Hf2PbC [P63/mmc] by PBEsol -> ratio of the largest to the smallest principal resistivity 3.72, ρ$_{ph}$(300 K) along the most conductive axis 11.61 μΩ cm, square-wire resistivity ρ (w = 8 nm, T = 300 K) 20.7 μΩ cm, electron mean free time in the Drude model at 300 K 11.8 fs, DFT-PBEsol intraband plasma frequency 5.20 eV, electron-phonon resistivity at 77 K in the Ziman approximation 2.69 μΩ cm